Simulation summary

niobium (Nb), diffusion of Nb-site Sn via Nb vacancies, path: the lowest for long-range travel by GGA-PBEsol (remark: this method makes the host too soft in shear; a rival form or path lies close; an unconfirmed saddle; this method missed its lab check) => strain derivative of the migration barrier for biaxial strain in the (110) plane (tensile positive), minimum over orientations -78 meV/%, strain derivative of the migration barrier for biaxial strain in the (110) plane (tensile positive), maximum over orientations 51 meV/%, min. dE_m/dε over orientations (uniaxial stress ∥ [100], tensile ε > 0) -29 meV/%, largest (most positive) strain coefficient of the migration energy among orientations, under uniaxial tension along [100] 12 meV/%